DFT results

compound & symmetry & case & functional & remark & result \\
\hline
GaN & - & Sc substitutional on Ga next to the N self-interstitial (Sc$_\text{Ga}$–N$_\text{i}$), charge +2, spin 1/2, about Cs symmetry, nucleus: Ga with 4 N at 1.94 to 1.96 Å, 3.57 Å from the atom with the most spin & DD-PBE0 on HSE06 geometries & the isotropic part lacks core polarization & ⁶⁹Ga isotropic hyperfine coupling -6.09 MHz; axial hyperfine coupling constant b of ⁶⁹Ga (with A∥ = a + 2b) -0.31 MHz \\
beta-Ga$_{2}$O$_{3}$ & - & Hf substitutional on Ga next to a vacancy on the O sublattice (HfGa–VO), Ga site with 6 O neighbours at a mean 2.00 Å and O site with 3 Ga neighbours at a mean 1.87 Å, magnetic moment 1 μ_B at q = +2 and 0 μ_B at q = +1, metastable configuration at q = +2 & DD-r2SCAN & one charge is never the lowest (negative U); the pair isn't bound at some charges; such values missed their lab check & relaxation energy in charge state +2, from the equilibrium geometry of charge state +1 1.41 eV; Huang–Rhys factor for lattice relaxation after the charge-state change +1 → +2, evaluated in charge state +2 52; ħΩ (charge +2, +2/+1 configuration coordinate) 23 meV; relaxation energy in charge state +1, from the equilibrium geometry of charge state +2 1.56 eV; Huang–Rhys factor for lattice relaxation after the charge-state change +2 → +1, evaluated in charge state +1 48; ħΩ (charge +1, +2/+1 configuration coordinate) 29 meV \\
In-Zn-O in the amorphous phase (In:Zn at. ratio 1:5) & - & Zn atom (bonded to 4 O; 3.73 Å from the defect) at an O vacancy (charge 0; the missing O was bonded to 1 In and 3 Zn; nearest metals Zn at 1.5 Å, Zn at 2.0 Å, Zn at 2.4 Å, In at 2.5 Å and Zn at 3.1 Å) & HSE06 on r2SCAN geometries & such values missed their lab check; a learned potential made the glass & ⁶⁷Zn NMR quadrupolar coupling parameter C_Q 13.3 MHz \\
yttrium aluminum garnet (Y$_{3}$Al$_{5}$O$_{12}$) & - & Pd interstitial (Pd$_\text{i}$) & r2SCAN with HSE06 band edges & a lower state may be missing; such peaks were too low in GaN & photoluminescence peak energy for radiative recombination of a valence-band hole with the defect in charge state 0 2.12 eV \\
NiSi & Pnma & Ir interstitial (Ir$_\text{i}$) & PBEsol on r2SCAN geometries & not checked against measurements; it pushes an atom of Ni off its site & Ir defect formation energy (reference: elemental bulk Ir) 0.45 eV \\
gas-phase transition state leading from RhCl(CO)$_{2}$ and HBr to the oxidative-addition product RhHBrCl(CO)$_{2}$ & - & reaction path with 2S+1 = 1 & ωB97X-D3(BJ) & - & imaginary frequency ν‡ (absolute value) 616 cm^-1; Hirshfeld charge of the first reactant fragment 0.07 e \\
amorphous In-Ga-Zn oxide (In:Ga:Zn = 3:2:1) & - & In atom (with a share of the trapped electrons; neighbours O at 2.13, 2.20, 2.23, 2.23 and 2.42 Å; nearest metal Ga at 3.07 Å; 1.98 Å from the defect) at an O vacancy (charge 0; the missing O was bonded to 3 In and 1 Ga; nearest metals Ga at 1.6 Å, In at 2.0 Å, In at 2.6 Å, In at 2.6 Å and In at 3.6 Å) & HSE06 ΔSCF on r2SCAN geometries & not checked against measurements; a learned potential made the glass & XPS chemical shift ΔE$_{b}$ of the In 3d level relative to its mean in the defect-free film -0.24 eV \\
the reaction MoF6* → MoF5* + F* on Mo/Si-terminated tetragonal MoSi2(110) & - & - & rev-vdW-DF2 & this method puts whole depositions too far uphill & reaction energy E$_{rxn}$, non-interacting separate adsorbates -1.81 eV \\
CH$_{3}$CH$_{2}$OH* → CH$_{3}$CH$_{2}$O* + H* step on Mo(110) with a PhCH3 precoverage of 1.1 nm⁻² & - & in-plane cell area 1.75 nm² & harmonic transition-state theory on optB88-vdW//rev-vdW-DF2 & the same calculation in rev-vdW-DF2 missed its lab check on clean surfaces' barriers; any barrier to entering the layer is left out & log10 of the reactive sticking coefficient at 300 °C, neglecting site blocking by the layer 0.0 \\
hexagonal La$_{2}$O$_{3}$ & P$\bar{3}$m1 & Si substitutional on La (SiLa), total magnetic moment 0 μB for q = +1 and 1 μB for q = 0 & DFT (r2SCAN) & one charge is never the lowest (negative U); depends on the cell's size & generalized coordinate change ΔQ, charge states +1/0 2.91 amu^½ Å; maximum atomic displacement between charge states +1 and 0 0.16 Å \\
4H-SiC & - & Ga substitutional on Si next to the H interstitial (Ga$_\text{Si}$–H$_\text{i}$), 4H polytype, charge -1, spin 1/2, on the quasi-cubic site of Si, about Cs symmetry, nucleus: Si with 4 C at 1.85 to 1.90 Å, 3.9 Å from the atom with the most spin, mean of 2 alike & r2SCAN on HSE06 geometries & this charge is never the stable one & integrated spin magnetization in the atom's Voronoi volume 0.020 electrons \\
homogeneous gas-phase protolytic reaction between WO$_{2}$ClF and HF producing WO$_{2}$F$_{2}$ and HCl & - & - & PBE0-D3(BJ)//ωB97X-D3(BJ) & the same calculation in ωB97M-V missed its lab check on activation energies & H(TS) − H(separated reactants) at 298 K on the singlet (S = 0) surface 27.2 kJ mol⁻¹ \\